First-principles data

ordered In2.5Al0.5N2Sb (No. 25)
functional: MVS
electronic density of states near the Fermi level (within about 0.4 eV): 0.192 states/eV per atom

Al3CuPtCo (No. 65)
functional: SG4
electronic density of states near the Fermi level (within about 0.4 eV): 0.409 states/eV per atom

MoW5N6 (No. 156), +2% (0001) biaxial strain, out-of-plane dimension fixed
functional: DFT-r2SCAN
electronic density of states near the Fermi level (within about 0.4 eV): 0.687 states/eV per atom
strain energy: 17.17 meV/atom
mean in-plane stress (negative in compression): 11.20 GPa

Zn2Au4ScMg (No. 160), ordered R3m structure with 75% unlike-atom pairs
functional: v2-sregTM
electronic density of states near the Fermi level (within about 0.4 eV): 0.371 states/eV per atom

Ti4SnSe6Te4 (P3m1)
functional: SG4
electronic density of states near the Fermi level (within about 0.4 eV): 0.502 states/eV per atom

NbMoS4 (No. 59), in the MoReS4 lattice
functional: mBEEF
electronic density of states near the Fermi level (within about 0.4 eV): 0.487 states/eV per atom

Co2AlSi (Fm-3m), no spin
functional: HSEsol
electronic density of states near the Fermi level (within about 0.4 eV): 0.630 states/eV per atom
E − E(FM start): 387.4 meV per Co atom

Ni9Y2Mg (No. 160), +1.5% (10-10) biaxial strain, out-of-plane dimension fixed
functional: DFT-HSE06
electronic density of states near the Fermi level (within about 0.4 eV): 0.270 states/eV per atom
spin polarization around the Fermi energy: 6.68 %
maximum local spin moment: 0.700 Bohr magnetons

Cd4MnPd5 (P4/mmm), spins alternating (100) planes
functional: DFT-r2SCAN
electronic density of states near the Fermi level (within about 0.4 eV): 0.288 states/eV per atom
maximum local spin moment: 4.017 Bohr magnetons

NiV6P (No. 143)
functional: DFT-r2SCAN
electronic density of states near the Fermi level (within about 0.4 eV): 1.033 states/eV per atom
total energy with respect to the Pm-3-ordered phase: -16.98 meV/atom

Pt4Cr (No. 2), -1.2% (100) biaxial strain
functional: MGGAC
electronic density of states near the Fermi level (within about 0.4 eV): 1.067 states/eV per atom
maximum local spin moment: 3.172 Bohr magnetons

Ni4CoSi10 (No. 12), uniaxial strain ε = -1% along [001]
functional: DFT (LDA)
electronic density of states near the Fermi level (within about 0.4 eV): 0.231 states/eV per atom

ordered VPtS3Te0.5Se0.5 (No. 1), ferromagnetic configuration
functional: rMS-RPBEl
electronic density of states near the Fermi level (within about 0.4 eV): 0.243 states/eV per atom
spin polarization around the Fermi energy: 53.54 %
maximum local spin moment: 1.289 Bohr magnetons

Cr3Nb3C2N4 (No. 156)
functional: WC
electronic density of states near the Fermi level (within about 0.4 eV): 0.574 states/eV per atom
spin polarization around the Fermi energy: 31.99 %
maximum local spin moment: 2.489 Bohr magnetons

ordered Hf0.25Zr0.5Ti0.25N (No. 69)
functional: DFT-HSE06
electronic density of states near the Fermi level (within about 0.4 eV): 0.297 states/eV per atom

W8NbMo2 (No. 12), at 6 GPa
functional: DFT-PBEsol
electronic density of states near the Fermi level (within about 0.4 eV): 0.462 states/eV per atom

Al3NiNb2 (No. 194)
functional: DFT (LDA)
electronic density of states near the Fermi level (within about 0.4 eV): 0.504 states/eV per atom

VSSe (Cm), spins ferromagnetic
functional: rev-vdW-DF2
electronic density of states near the Fermi level (within about 0.4 eV): 0.547 states/eV per atom
spin polarization around the Fermi energy: -17.31 %
maximum local spin moment: 0.766 Bohr magnetons

Ti8MoWCo6 (I4/mmm)
functional: DFT-r2SCAN
remark: doubtful: a missing or small moment may come from starting with too little spin, or none
electronic density of states near the Fermi level (within about 0.4 eV): 0.954 states/eV per atom

Mn2B (Fddd), +3.6% shear strain between [001] and [100]
functional: DFT-r2SCAN
electronic density of states near the Fermi level (within about 0.4 eV): 0.930 states/eV per atom
strain energy: 6.206 meV/atom
shear stress: 6.452 GPa

Ir6Nb4Ta3 (No. 166), in the Ta3Nb4Co6 lattice
functional: DFT-PBEsol
electronic density of states near the Fermi level (within about 0.4 eV): 0.702 states/eV per atom

Nb3WSe8 (No. 187)
functional: GFN1-xTB (tight binding)
electronic density of states near the Fermi level (within about 0.4 eV): 0.850 states/eV per atom

NbW5Ta6 (No. 71)
functional: DFT (LDA)
electronic density of states near the Fermi level (within about 0.4 eV): 0.869 states/eV per atom

Ru6WTa5 (No. 71)
functional: rev-vdW-DF2
electronic density of states near the Fermi level (within about 0.4 eV): 0.541 states/eV per atom